DFT results

r²SCAN+rVV10 gives anatase TiO₂ co-doped with 1 W on Ti and 2 N on O sites per 16 formula units (zero-stress geometry in Pm, lowest-energy atomic arrangement found, directions of the perfect anatase cell, taking a ≤ b) (remark: not checked against measurements; includes local shifts around the defects) a site-averaged Ti polar displacement δa of 0.000 angstrom, an average b-axis polar displacement of titanium atoms of 0.000 angstrom, an average polar shift of Ti in the c direction of 0.001 angstrom and a point-charge polarization with formal ionic charges of 4.4 μC/cm².

r²SCAN+rVV10 gives a rutile TiO₂ supercell (16 formula units) with 1 Er and 1 Ta substituting for Ti atoms (lowest in energy of the arrangements tried, relaxed to σij = 0, Cm space group, indexed on the ideal rutile cell with a ≤ b) (remark: not checked against measurements; the rutile cell can't hold a distortion that may lower it; functionals disagree on how polar it is; undoped rutile TiO2 comes out much too soft; includes local shifts around the defects) a site-averaged Ti polar displacement δa of 0.003 angstrom, an average b-axis polar displacement of titanium atoms of 0.003 angstrom and an average polar shift of Ti in the c direction of 0.041 angstrom.